formula; space group; case; method; elastic stiffness coefficient c11 [GPa]; elastic stiffness coefficient c12 [GPa]; elastic stiffness coefficient c13 [GPa]; elastic stiffness coefficient c33 [GPa]; elastic stiffness coefficient c44 [GPa]
tetragonal TiNi4Sn3; I4/mmm, no. 139; -; MACE-MPA-0 (machine-learned potential); 164.8; 94.91; 98.69; 127.1; -28.78
rhombohedral CdSiN2; R-3m, no. 166; constrained to the CdCN2 lattice; MACE-MPA-0 (machine-learned potential); 201.8; 138.7; 164.8; 250.9; -24.94